Calculations on a neutral Bi-on-Cu antisite (3-fold site) in Cu4BiP10 (space group R3m) (30-atom cell) with r²SCAN yield a density of states within about 0.4 eV of the Fermi energy of 0.218 states/eV per atom.

With HSE, we obtain for Bi substituting for Sn in SnTe3 (space group P4/mmm) (1 in 8) a density of states within about 0.4 eV of the Fermi energy of 0.393 states/eV per atom.

With HSE, we obtain for a neutral Ti interstitial in Ti5Pd (space group P4/mmm) (24-atom cell) a density of states within about 0.4 eV of the Fermi energy of 0.699 states/eV per atom.

Calculations on AgCuAl6 (space group #225) with GGA-PBEsol (remark: doubtful) yield a density of states within about 0.4 eV of the Fermi energy of 0.387 states/eV per atom.